Computed values

Compound, Symmetry, Case, Method, Remark, Mean electron effective mass [electron masses]
ordered Cd0.5Zn0.5Se, "Cm, No. 8", -, DFT (LDA), -, 0.06
K2CuBiBr6, Fm-3m, at 2 GPa, GLLB-SC, -, 0.28
ordered MgS0.6Se0.4, "R3m, No. 160", -, optB88-vdW, -, 0.23
ordered Ta0.5Nb0.5SeSI2, -, "sheet, +1.5% in-plane uniaxial strain perpendicular to the shortest lattice vector", DFT-PBEsol, -, 0.98
ordered W0.5Mo0.5SeTe, "P-6m2, No. 187", -2.4% (0001) biaxial strain, r²SCAN+rVV10, -, 0.43
ordered In0.2Ga0.4Al0.4P, "R3m, No. 160", +3% (11-20) biaxial strain, RPBE, -, 0.12
Y2GeSiO7, "Cm, No. 8", -, revPBE, -, 0.50
ordered W0.5Mo0.5O3, "Pmm2, No. 25", +1.5% [001] uniaxial strain, PBE+rVV10L+U, doubtful, 0.26